Computed values

| Formula | Symmetry | Case | Theory | Remark | Substitution energy [eV] |
|---|---|---|---|---|---|
| cubic SrTiO3 | Pm-3m | Ta substituting for Ti, 1 in 7 | MACE-MPA-0 (machine-learned potential) | - | 0.01 |
| ordered Sn₀.₅Ge₀.₅O | P4/nmm | substitutional nitrogen on the oxygen site (next to 4 Ge), on 1 of 16 sublattice sites | rVV10 | - | 3.62 |
| tantalum tungsten molybdenum nitride TaW₂MoN₄ | P3̄m1 | substitutional vanadium on the tantalum site, on 1 of 4 sublattice sites | r2SCAN+rVV10 | doubtful: it includes the strain energy of another functional's geometry | -0.45 |
| Sn₃SSe₅ | P3m1 | substitutional iodine on the sulfur site, on 1 of 4 sublattice sites | DFT (LDA) | doubtful: it includes the strain energy of another functional's geometry | -0.18 |
| intermetallic MgGa₃ | P6₃/mmc | substitutional lead on the magnesium site, on 1 of 6 sublattice sites | PET-MAD-S 1.6 (machine-learned potential) | doubtful: it relaxed to a cell whose proportions differ from the given one's by over 8% | 0.74 |
| Ge5Si3 | Cm | Al substituting for Ge (site 3 of 5), 1 in 20 | DFT-PBE | doubtful | 0.38 |
| SnSi₂N₄ | P2₁/m | substitutional boron on the silicon site (site 2 of 2), on 1 of 8 sublattice sites | PBEsol+D3(BJ) | doubtful: it includes the strain energy of another functional's geometry | 2.68 |
| MgAl3B8 | P6/mmm | Pb substituting for Mg, 1 in 4 | optB86b-vdW | doubtful: it includes the strain energy of another functional's geometry | 4.13 |